[PBEsol] InGa2P2As (Imm2), (010) surface, 8.0 Å film: E_surf = 0.72 J/m2